DFT results

[PBEsol on HSE06 geometries] diamond cubic silicon (Fd-3m), Au substitutional neighboring a C substitutional, charge 0, spin 1/2, about Cs symmetry, nucleus: Si with 4 Si at 2.35 to 2.37 Å, 3.88 Å from the atom with the most spin, mean of 2 alike: Voronoi atomic spin population ρ = 0.034 electrons